hexagonal zinc monosulfide / PET-OMat-S (machine-learned potential) / heat of formation -0.82 eV/atom [measured: ZnS (sphalerite, F-43m): formation enthalpy = -202.9 kJ/mol (298 K)]
trigonal Pt7Ge2Si2 (space group P3m1) / DFT (LDA) / heat of formation -0.45 eV/atom
hexagonal K10N3I (space group P-6m2) / PET-OMAD-S (machine-learned potential) / heat of formation 0.17 eV/atom
PtCu2 (space group C2/m) / DFT-PBE / heat of formation -0.11 eV/atom
tetragonal Ga2AsSb (space group P-4m2) / PET-OMat-S (machine-learned potential) / heat of formation -0.21 eV/atom
monoclinic Fe5Ni (space group C2/m) / DFT-PBEsol / heat of formation 0.04 eV/atom
orthorhombic ZrSi3O8 (space group Fmm2) / DFT-PBE (remark: doubtful: it includes the strain energy of another functional's geometry) / heat of formation -2.80 eV/atom
PbSbS2Br (space group C2/m) / WC / heat of formation -0.58 eV/atom
tetragonal In4PSb3 (space group P-4m2) / PET-MAD-S 1.6 (machine-learned potential) / heat of formation -0.24 eV/atom
tetragonal SmPtGa3 (space group I-4m2) / DFT-PBEsol (remark: not the ground state) / heat of formation -0.69 eV/atom
trigonal LaTiO3 (lanthanum titanium trioxide) (space group P3m1) / DFT-PBE (remark: doubtful: it includes the strain energy of another functional's geometry) / heat of formation -2.82 eV/atom
Au2Al (space group P63/mmc) / DFT-PBEsol / heat of formation -0.30 eV/atom [measured: Au2Al (γ): formation enthalpy = -104.7 kJ/mol]
monoclinic Fe4PtNi5 (space group P2/m) / LAK (remark: doubtful: it includes the strain energy of another functional's geometry) / heat of formation -0.07 eV/atom
monoclinic B3Al5N8 (space group Pm) / SevenNet-0 (machine-learned potential) / heat of formation -1.10 eV/atom
trigonal Mg3Zn3S5Se (space group P3m1) / DFT-PBE / heat of formation -1.09 eV/atom
trigonal SiC (carborundum) (space group P3m1) / DFT (LDA) / heat of formation -0.27 eV/atom [measured: SiC (phase not stated): formation enthalpy = -67 kJ/mol (298 K)]
Sr2HfTiO6 (space group Amm2) / MACE-MPA-0 (machine-learned potential) / heat of formation -3.40 eV/atom
cubic Rh2P (dirhodium phosphide) (space group Fm-3m) / DFT-PBEsol / heat of formation -0.81 eV/atom
tetragonal Zn2SeS (space group P-4m2) / MACE-MPA-0 (machine-learned potential) / heat of formation -0.76 eV/atom
Mn4Ni3Pd (space group Im-3m) / DFT (LDA) / heat of formation 0.20 eV/atom
orthorhombic Mg5Zn2Se7 (space group Immm) / rSCAN (remark: doubtful: it includes the strain energy of another functional's geometry) / heat of formation -1.18 eV/atom
rhombohedral NiFe (space group R-3m) / DFT (LDA) (remark: doubtful: it includes the strain energy of another functional's geometry) / heat of formation 0.02 eV/atom
h-scandium(III) nitride (space group P63/mmc) / DFT-PBE / heat of formation -1.84 eV/atom [measured: ScN (Fm-3m): formation enthalpy = -284.5 kJ/mol (single crystal, 298 K)]
PtSSe, 2D slab / PET-MAD-S 1.6 (machine-learned potential) / heat of formation -0.43 eV/atom
Nb2MoS5Se, 2D slab / DFT-PBE / heat of formation -0.96 eV/atom
Ta2NbC3 (space group Amm2) / SevenNet-0 (machine-learned potential) / heat of formation -0.23 eV/atom
trigonal MoWS2Se2 (space group P3m1) / rev-vdW-DF2 (remark: doubtful: it includes the strain energy of another functional's geometry) / heat of formation -0.80 eV/atom
trigonal NbSiC2 (space group P-3m1) / DFT-PBEsol / heat of formation 0.13 eV/atom
MnFe3Co2Ni2 (space group Fmmm) / DFT-PBE / heat of formation 0.00 eV/atom
orthorhombic HfNiGe2Si2 (space group F222) / MACE-MPA-0 (machine-learned potential) / heat of formation -0.14 eV/atom
Pb2HfTiO6 (space group P4mm) / DFT-PBE (remark: doubtful: it includes the strain energy of another functional's geometry) / heat of formation -2.34 eV/atom
BaSrNb2O6 (space group P4/mmm) / DFT-PBEsol / heat of formation -2.96 eV/atom